r²SCAN on r²SCAN+rVV10 geometries gives a surface Ru atom (bonded to 2 H and 9 Ru, and to N of the adsorbate; 0.1 Å above the adsorbate-free surface's top heavy atom; one of 2 alike) beside intact adsorbed NH2 on Ru(0001) fully covered with fcc-site H (areal coverage of 0.99 per square nanometer) (remark: at best metastable, as a reacted form is lower; a bond of the surface opens) a Bader atomic charge q(Ru) in the electronic ground state of 0.29 e and a QTAIM charge of Ru in the presence of the core hole, including the hole's charge of -0.03 e.
r²SCAN on r²SCAN+rVV10 geometries gives a surface Ru atom (bonded to 6 Al and 4 Ru, and to W and Cl of the adsorbate; 0.2 Å above the adsorbate-free surface's top heavy atom; one of 2 alike) beside reacted WCl5 (split into Cl3W (on Al and Ru) and 2 × Cl (on Al and Ru)) on bare RuAl(110) (coverage 1.00 per nm²) (remark: other products may be lower) a Bader atomic charge q(Ru) in the electronic ground state of -1.39 e, a QTAIM charge of Ru in the presence of the core hole, including the hole's charge of -1.32 e and a peak-to-peak variation of the initial-state ruthenium 3d5/2 shift among like atoms of 0.12 eV.